Ca2N2I in C2/c, (010) face, 4.1 Å thick / r²SCAN / mean distance to the nearest neighbour: 2.100 Å / distance between the film's outermost nuclei: 2.773 Å / shortest distance between two atoms: 1.342 Å